Computed values

clean W(110), (cyclopentadienyl)trimethoxohafnium adsorbed on a full inhibitor layer of acetic acid (bound by AcOH → C2H3O2* + ½ H2; 7.4 per nm²), less one molecule per cell,, slab cell with a surface area of 1.48 nm² by rev-vdW-DF2//r2SCAN+rVV10 (remark: not checked against measurements) => molecular E_ads, negative for exothermic adsorption -0.20 eV
clean Mo(110), trimethylindium adsorbed, slab cell with a surface area of 1.12 nm² by rev-vdW-DF2//r2SCAN+rVV10 (remark: this method missed its lab check on desorption) => molecular E_ads, negative for exothermic adsorption -0.56 eV